Pd5Cu4Rb6S12 [C2/m]
functional: HSE06
calculated band gap: 1.40 eV

ZnMn2As2 [P42/nmc]
functional: HSE06
calculated band gap: 1.30 eV

VCu12As3S16 [R3c]
functional: HSE06
calculated band gap: 1.60 eV

CrXeF6 [P21/c]
functional: HSE06
calculated band gap: 3.46 eV

Pr2PtGeRu2O12 [P312]
functional: r2SCAN+rVV10
remark: 4f levels left out
calculated band gap: 0.85 eV

Mg3Rb2GeP4 [C222]
functional: HSE06
calculated band gap: 1.64 eV

4H-AlN
functional: r2SCAN
calculated band gap: 4.67 eV
observed: AlN (4H, P63mc): band gap = 5.9 eV (film, 298 K, approximate value, epitaxial layer on 4H-SiC, reflectance spectra)

PdCoSe2 [P42/mmc]
functional: PBEsol
calculated band gap: 0.00 eV